## gas-phase ion-pair formation e⁻ + Si(nBu)Cl2 → Si(nBu)Cl⁺ + Cl⁻ + e⁻
r²SCAN-D4//ωB97X-D3(BJ) results
remark: not checked against measurements
thermodynamic threshold energy at 0 K: 7.67 eV

## the gas-phase ion-pair formation e⁻ + ZrCl3 → ZrCl2⁺ + Cl⁻ + e⁻
r²SCAN-D4//ωB97X-D3(BJ) results
remark: not checked against measurements
thermodynamic threshold energy at 0 K: 8.92 eV

## the gas-phase dissociative electron attachment e⁻ + W(O)H2 → W(O)H + H⁻
B2GP-PLYP-D3(BJ)//ωB97X-D3(BJ) results
remark: not checked against measurements
thermodynamic threshold energy at 0 K: 2.78 eV

## dissociative electron capture by gaseous ReBr5 to give ReBr4⁻ and atomic bromine
PBE0-D3(BJ)//ωB97X-D3(BJ) results
remark: not checked against measurements
thermodynamic threshold energy at 0 K: -1.30 eV

## gas-phase dissociative ionization e⁻ + SbMe3 → SbMe2 + CH3⁺ + 2 e⁻
r²SCAN-D4//ωB97X-D3(BJ) results
remark: not checked against measurements
thermodynamic threshold energy at 0 K: 12.44 eV

## gas-phase reaction e + GeH3Br → GeH3 + Br⁺ + 2e
ωB97M-V//ωB97X-D3(BJ) results
remark: not checked against measurements
thermodynamic threshold energy at 0 K: 15.13 eV

## dissociative electron capture by gaseous POCl to give PCl + O⁻
ωB97M-V//ωB97X-D3(BJ) results
remark: not checked against measurements
thermodynamic threshold energy at 0 K: 5.15 eV

## the gas-phase dissociative electron attachment e⁻ + MoF5(NCO) → MoF5 + NCO⁻
r²SCAN-D4//ωB97X-D3(BJ) results
remark: not checked against measurements
thermodynamic threshold energy at 0 K: -0.51 eV

## the gas-phase dissociative ionization e⁻ + TaCl4(NHtBu) → TaCl4⁺ + NHtBu + 2 e⁻
ωB97M-V//ωB97X-D3(BJ) results
remark: not checked against measurements
thermodynamic threshold energy at 0 K: 10.64 eV

## gas-phase ion-pair formation e⁻ + Mo(NtBu)H → Mo(NtBu)⁺ + H⁻ + e⁻
r²SCAN-D4//ωB97X-D3(BJ) results
remark: not checked against measurements
thermodynamic threshold energy at 0 K: 8.21 eV

## gas-phase ion-pair formation e⁻ + HfMe4 → HfMe3⁺ + CH3⁻ + e⁻
CCSD(T)//ωB97X-D3(BJ) results
remark: not checked against measurements
thermodynamic threshold energy at 0 K: 9.72 eV

## gas-phase reaction e + NbOBr2 → NbBr2 + O⁺ + 2e
ωB97M-V//ωB97X-D3(BJ) results
remark: not checked against measurements
thermodynamic threshold energy at 0 K: 21.02 eV

## the gas-phase dissociative ionization e⁻ + 1-C6H12 → CH2CHCH2CH2 + C2H5⁺ + 2 e⁻, parent molecule: 1-hexene
CCSD(T)//ωB97X-D3(BJ) results
thermodynamic threshold energy at 0 K: 11.84 eV

## the gas-phase dissociative electron attachment e⁻ + BH2(OMe) → BH(OMe)⁻ + H
CCSD(T)//ωB97X-D3(BJ) results
remark: not checked against measurements
thermodynamic threshold energy at 0 K: 4.28 eV

## gas-phase dissociative ionization e⁻ + ZnMe(NiPr2) → Zn(NiPr2)⁺ + CH3 + 2 e⁻
r²SCAN-D4//ωB97X-D3(BJ) results
remark: not checked against measurements; a ground state's spin is unsure
thermodynamic threshold energy at 0 K: 9.87 eV

## gas-phase dissociative electron attachment e⁻ + Ta(NtBu)H3 → Ta(NtBu)H2 + H⁻
PBE0-D3(BJ)//ωB97X-D3(BJ) results
remark: not checked against measurements
thermodynamic threshold energy at 0 K: 2.71 eV

## the gas-phase dissociative electron attachment e⁻ + WF5(OSiMe3) → WF4(OSiMe3) + F⁻
B2GP-PLYP-D3(BJ)//ωB97X-D3(BJ) results
remark: not checked against measurements
thermodynamic threshold energy at 0 K: 1.70 eV

## reaction Hf(SH)4(g) + e⁻ → Hf(SH)3⁺(g) + SH(g) + 2e⁻
r²SCAN-D4//ωB97X-D3(BJ) results
remark: not checked against measurements
thermodynamic threshold energy at 0 K: 11.04 eV

## dissociative electron capture by gaseous SnH2(AsH3) to give SnH(AsH3)⁻ and atomic hydrogen
ωB97M-V//ωB97X-D3(BJ) results
remark: not checked against measurements
thermodynamic threshold energy at 0 K: 1.85 eV

## dissociative electron attachment to gas-phase Pt(PF3) giving PF3⁻ and Pt
B2GP-PLYP-D3(BJ)//ωB97X-D3(BJ) results
remark: not checked against measurements; includes a large, rough spin-orbit shift; a ground state's spin is unsure
thermodynamic threshold energy at 0 K: 3.43 eV

## gas-phase dissociative electron attachment e⁻ + SiMe3(OH) → SiMe3⁻ + OH
B2GP-PLYP-D3(BJ)//ωB97X-D3(BJ) results
remark: not checked against measurements
thermodynamic threshold energy at 0 K: 4.77 eV

## gas-phase dissociative ionization e⁻ + SiCl2(OMe2) → SiCl2 + Me2O⁺ + 2 e⁻
r²SCAN-D4//ωB97X-D3(BJ) results
remark: not checked against measurements
thermodynamic threshold energy at 0 K: 10.13 eV

## the gas-phase ion-pair formation e⁻ + GeH3(NiPr2) → GeH3⁻ + NiPr2⁺ (rearranged) + e⁻
B2GP-PLYP-D3(BJ)//ωB97X-D3(BJ) results
remark: not checked against measurements
thermodynamic threshold energy at 0 K: 6.53 eV

## capture of a free electron by vapor-phase ZnCl(OH) with dissociation to ZnCl⁻ + OH
CCSD(T)//ωB97X-D3(BJ) results
remark: not checked against measurements
thermodynamic threshold energy at 0 K: 2.14 eV

## dissociative electron capture by gaseous GeH(OH)3 to give Ge(OH)3 + H⁻
PBE0-D3(BJ)//ωB97X-D3(BJ) results
remark: not checked against measurements
thermodynamic threshold energy at 0 K: 2.77 eV

## gas-phase dissociative electron attachment e⁻ + AlCpH → AlH + Cp⁻
PBE0-D3(BJ)//ωB97X-D3(BJ) results
remark: not checked against measurements
thermodynamic threshold energy at 0 K: 0.56 eV

## gas-phase dissociative electron attachment e⁻ + ZnH(OMe) → ZnH⁻ + OCH3
PBE0-D3(BJ)//ωB97X-D3(BJ) results
remark: not checked against measurements
thermodynamic threshold energy at 0 K: 2.70 eV

## gas-phase dissociative ionization e⁻ + AlMe2(OAc) → AlMe(OAc)⁺ + CH3 + 2 e⁻
PBE0-D3(BJ)//ωB97X-D3(BJ) results
remark: not checked against measurements
thermodynamic threshold energy at 0 K: 9.58 eV

## gas-phase dissociative electron attachment e⁻ + TaMe3 → TaMe2⁻ + CH3
ωB97M-V//ωB97X-D3(BJ) results
remark: not checked against measurements; a ground state's spin is unsure; spin-contaminated
thermodynamic threshold energy at 0 K: 2.66 eV

## gas-phase dissociative ionization e⁻ + SnMeI → SnI + CH3⁺ + 2 e⁻
CCSD(T)//ωB97X-D3(BJ) results
remark: not checked against measurements
thermodynamic threshold energy at 0 K: 12.10 eV

## gas-phase reaction e + MoH2Cl3 → MoH2Cl2 + Cl⁺ + 2e
ωB97M-V//ωB97X-D3(BJ) results
remark: not checked against measurements
thermodynamic threshold energy at 0 K: 16.20 eV

## gas-phase EI fragmentation SiH2BrI + e⁻ → [SiH2I]⁺ + Br + 2e⁻
r²SCAN-D4//ωB97X-D3(BJ) results
remark: not checked against measurements
thermodynamic threshold energy at 0 K: 11.57 eV